Calculated properties

bare tetragonal SrTiO3(001), TiO2-ended, ordered monolayer of the alcohol C4H10O (R-OH → RO* + H*, R = butyl, H* on a surface anion) by r2SCAN+rVV10 on rev-vdW-DF2 geometries (remark: not checked against measurements; a small difference, which magnifies errors; at one density or more, protons moved, so the layer isn't quite the equation's product) → incremental reaction energy per added molecule (3.30 → 4.95 nm⁻², negative if exothermic) -1.4 eV